{"compound": "Sc3ReC4", "space_group": "Immm", "method": "r2SCAN+rVV10", "net spin moment [μB per atom]": 0.0}
{"compound": "YbBeSi", "space_group": "P63/mmc", "method": "BEEF-vdW", "net spin moment [μB per atom]": 0.0}
{"compound": "CuAlBr4", "space_group": "P-42c", "method": "HSE06+D3", "net spin moment [μB per atom]": 0.0}
{"compound": "TlSbPo2", "space_group": "R-3m", "method": "r2SCAN+rVV10", "net spin moment [μB per atom]": 0.0}
{"compound": "ScNbB4", "space_group": "P6/mmm", "method": "DFT-PBEsol", "net spin moment [μB per atom]": 0.0}
{"compound": "MoI2F6", "space_group": "Fmm2", "method": "optB86b-vdW", "net spin moment [μB per atom]": 0.0}
{"compound": "ScZrCu2", "space_group": "Fm-3m", "method": "DFT-r2SCAN", "net spin moment [μB per atom]": 0.0}
{"compound": "NaBF4", "space_group": "I-42m", "method": "DFT-r2SCAN", "net spin moment [μB per atom]": 0.0}
{"compound": "Mo4ReC5", "space_group": "P-6m2", "method": "DFT-r2SCAN", "net spin moment [μB per atom]": 0.0}
{"compound": "RbIn3Sn", "space_group": "I4mm", "method": "DFT-r2SCAN", "net spin moment [μB per atom]": 0.0}
{"compound": "ZrCoH6", "space_group": "F-43m", "method": "DFT-r2SCAN", "net spin moment [μB per atom]": 0.0}
{"compound": "Sn2SiSe4", "space_group": "Pc", "method": "r2SCANh", "net spin moment [μB per atom]": 0.0}
{"compound": "CaVO3Cl", "space_group": "Pnma", "method": "DFT-r2SCAN", "net spin moment [μB per atom]": 0.0}
{"compound": "LiPdAuZn", "space_group": "F-43m", "method": "DFT-r2SCAN", "net spin moment [μB per atom]": 0.0}
{"compound": "LiRh6Si4", "space_group": "P-6m2", "method": "DFT-r2SCAN", "net spin moment [μB per atom]": 0.0}
{"compound": "ScOCl", "space_group": "Pmmn", "method": "r2SCAN+D4", "net spin moment [μB per atom]": 0.0}
{"compound": "2H-CdI2", "space_group": "P-3m1", "method": "r2SCAN+rVV10", "net spin moment [μB per atom]": 0.0}
{"compound": "Tl4V2O7", "space_group": "P63mc", "method": "r2SCAN+rVV10", "net spin moment [μB per atom]": 0.0}
{"compound": "Ba2ZnTeO6", "space_group": "C2/m", "method": "DFT-r2SCAN", "net spin moment [μB per atom]": 0.0}
{"compound": "V2CrOs2Si", "space_group": "P-3m1", "method": "DFT-r2SCAN", "net spin moment [μB per atom]": 0.0}
{"compound": "P4S3", "space_group": "R3m", "method": "r2SCAN+rVV10", "net spin moment [μB per atom]": 0.0}
{"compound": "CaSc3Zn8", "space_group": "Pmmm", "method": "r2SCAN+rVV10", "net spin moment [μB per atom]": 0.0}
{"compound": "CuBeGe3As5", "space_group": "P1", "method": "DFT-r2SCAN", "net spin moment [μB per atom]": 0.0}
{"compound": "CaIrO3-type NaOsO3", "method": "DFT-r2SCAN", "net spin moment [μB per atom]": 0.0}